Compound & Case & Method & Remark & Gibbs energy of the reactant complex relative to the separated reactants (25 °C) [kJ/mol] & Gibbs energy of the first transition state relative to the separated reactants (Si-O forms, 25 °C) [kJ/mol] & Gibbs energy of the first intermediate relative to the separated reactants (adduct, 25 °C) [kJ/mol] & Gibbs energy of the second intermediate relative to the separated reactants (adduct, 25 °C) [kJ/mol] & Gibbs energy of the third transition state relative to the separated reactants (H transfer, 25 °C) [kJ/mol] & Gibbs energy of the fourth transition state relative to the separated reactants (Si-O breaks, 25 °C) [kJ/mol] \\
\hline
NH$_3$-promoted aqueous-phase hydrolysis of the Si-O linkage in the Si(OSiH$_3$)$_3$-OH cluster representing SiO$_2$ & microsolvated by 3 extra waters, 1 mol/L etchant, associative route & LC-ωPBE-D3(BJ)/SMD//B3LYP-D4 & this method missed its lab check & 5.8 & 63.2 & 45.7 & 34.2 & 52.9 & 61.8 \\